DFT results

[DFT-r2SCAN] orthorhombic TiPdNi₂Si₈ [Cmmm, orthorhombic] (remark: doubtful: it includes the strain energy of another functional's geometry): formation energy = -0.2 eV/atom
[DFT-PBE] CrNb2CN2 [Immm]: near-Fermi-level density of states (DOS, window half-width ≈ 0.2 eV) = 0.530 states/eV per atom, spin polarization P close to the Fermi level = 26.29 %, highest spin magnetic moment among all atomic sites = 2.609 μB
[DFT (LDA)] GeS [Cmcm] (remark: doubtful: it includes the strain energy of another functional's geometry): total-energy difference E − E_Pnma = 29.24 meV per atom
[DFT-PBE] rhombohedral ordered K₀.₅Li₀.₅Ta₀.₅Nb₀.₅O₃ [R3, rhombohedral]: theoretical min. direct gap = 2.664 eV
[MACE-MPA-0+D3(BJ) (machine-learned potential)] Mg3CdZn2Se6 [P3m1]: cell volume per atom = 25 A^3/atom
[DFT-PBEsol] tetragonal Sr₂MnTeO₆ [I4/m, tetragonal] (remark: not the ground state): net spin moment = 0.5 μ_B/atom
[DFT-PBE] Bi2O3 [Fdd2]: theoretical min. direct gap = 1.929 eV; vs expt.: Bi2O3 (β, tetragonal, P-421c): band gap 2.58 eV
[DFT-PBEsol] CoCu3 [Cmmm]: a-axis lattice constant = 5.042 angstrom, lattice parameter b = 7.184 angstrom, c lattice constant = 2.445 angstrom, calculated density = 9.358 g/cm^3, mean nearest-neighbour distance = 2.445 angstrom, min. Cu–1NN distance = 2.445 angstrom
[DFT-PBE] trigonal ordered HfGe₀.₅Si₀.₅O₄ [P3m1, trigonal] (remark: doubtful: it includes the strain energy of another functional's geometry): formation energy = -2.7 eV/atom
[DFT-PBE] tetragonal Sr₂HfSnO₆ [I4/m, tetragonal]: conduction-band effective mass = 0.40 m0
[PET-OMat-S (machine-learned potential)] Cd3MgS2Se2 [Cmm2]: bulk modulus B_0 = 49 GPa
[PBE+D3(BJ)] hexagonal ordered GaSe₀.₅S₀.₅ [P6̄m2, hexagonal], biaxially strained by -0.5% in the (0001) plane: lowest zone-center optical phonon frequency (negative if imaginary) = 21.72 cm^-1
[DFT-PBE] cubic Pr₃ZnC [Pm3̄m, cubic]: net spin moment = 1.4 μ_B/atom
[DFT-PBEsol] monoclinic ordered PdNiGe₀.₅Si₁.₅ [Pm, monoclinic], ε_biax = +1.5% in the (001) plane, all other strains zero: mean nearest-neighbour distance = 2.363 angstrom, min. Ge–1NN distance = 2.349 angstrom, first-shell Ge bond distance (max.) = 2.546 angstrom
[rVV10] VHfTaC3 [P-3m1], -0.8% uniaxial strain along [0001]: near-Fermi-level density of states (DOS, window half-width ≈ 0.4 eV) = 0.340 states/eV per atom
[GW (G0W0@PBE)] trigonal Zn₃SSe₂ [P3m1, trigonal], uniaxial ε_[11̄00] = +1%, ε_⊥ = 0: theoretical E_gap = 2.3 eV